{"compound": "Rh3Pt", "space_group": "Cmmm", "method": "DFT-PBEsol", "formation energy [eV atom⁻¹]": -0.01}
{"compound": "orthorhombic copper zinc silicon sulfide", "method": "r2SCAN+D4", "remark": "doubtful: it includes the strain energy of another functional's geometry", "formation energy [eV atom⁻¹]": -0.74}
{"compound": "monoclinic Ga4AlInN4SbP", "space_group": "Cm", "method": "SOGGA", "formation energy [eV atom⁻¹]": -0.22}
{"compound": "cubic Be4TeO3", "space_group": "P-43m", "method": "r2SCAN+D3(BJ)", "remark": "doubtful: it includes the strain energy of another functional's geometry", "formation energy [eV atom⁻¹]": -1.54}
{"compound": "monoclinic Li4S3OH4", "space_group": "Pm", "method": "DFT-PBEsol", "formation energy [eV atom⁻¹]": -0.97}
{"compound": "TaNbAsN", "space_group": "Pc", "method": "PET-OMAD-S (machine-learned potential)", "formation energy [eV atom⁻¹]": -0.60}
{"compound": "tetragonal La2NiPd", "space_group": "P4/mmm", "method": "PET-OMat-S (machine-learned potential)", "formation energy [eV atom⁻¹]": -0.49}
{"compound": "Ba2Sr4ZrO8", "space_group": "I4/mmm", "method": "SevenNet-0 (machine-learned potential)", "formation energy [eV atom⁻¹]": -2.83}
{"compound": "cubic perovskite strontium metasilicate", "method": "DFT-PBEsol", "formation energy [eV atom⁻¹]": -2.89, "measured": "SrSiO3 (C2/c): formation enthalpy = -1633.9 kJ/mol (298 K)"}
{"compound": "tetragonal BaRh2GaAs", "space_group": "I4mm", "method": "MS-PBEl", "remark": "doubtful: it includes the strain energy of another functional's geometry", "formation energy [eV atom⁻¹]": -0.81}
{"compound": "cubic Ba2InAsO6", "space_group": "Fm-3m", "method": "hybrid DFT (HSE06)", "formation energy [eV atom⁻¹]": -2.08}
{"compound": "monoclinic Mg3GeC2N6", "space_group": "C2/m", "method": "PET-OMAD-S (machine-learned potential)", "formation energy [eV atom⁻¹]": -0.43}
{"compound": "monoclinic Mg2Cd3ZnO6", "space_group": "C2", "method": "DFT (r2SCAN)", "formation energy [eV atom⁻¹]": -1.71}
{"compound": "tetragonal BaNi2P4", "method": "BEEF-vdW", "formation energy [eV atom⁻¹]": -0.65}
{"compound": "TlPbI3", "space_group": "I4/mcm", "method": "PET-OMat-S (machine-learned potential)", "formation energy [eV atom⁻¹]": -0.73}
{"compound": "tetragonal lanthanum vanadate", "space_group": "I41/amd", "method": "r2SCAN+D3(BJ)", "formation energy [eV atom⁻¹]": -3.29}